| Compound | Case | Functional | Remark | Infrared intensity (per cell, summed over both in-plane directions) [km/mol] |
|---|---|---|---|---|
| amorphous SiO2 slab bearing 4.1 OH per square nanometer of surface | band of the bend of CH bonded to two C and Hf (mixed with the C-C stretch of CH bonded to two C and Hf; the 4th highest in wavenumber of 6 such; 2 modes per cell) at the reacting site after the step O-H* + (O)2Hf(C5H5)(NMe2)* → (O)3Hf(C5H5)* + HNMe2 (earlier: HfCp(NMe2)3 binds at O-H and loses NMe2 as HNMe2, then the grafted group loses NMe2 as HNMe2 to another O-H), 1.5 nm² cell | DFT (PBEsol) | not checked against measurements; one small patch, and a learned potential made the glass; the product may have lower forms; rough, from few k-points | 54 |